Calculated properties

Q: What does r2SCAN give for silicane (SiH) in P-3m1, #164 (carriers: holes, per-atom: 0.05)?
A: The superconducting temperature with 0.05 holes per atom in r2SCAN is 2.4 K, the superconducting temperature by anisotropic theory with 0.05 holes per atom in r2SCAN is 2.5 K, the electron-phonon coupling λ with 0.05 holes per atom in r2SCAN is 0.54 and the logarithmic mean energy of the phonons that couple with 0.05 holes per atom in r2SCAN is 17.2 meV.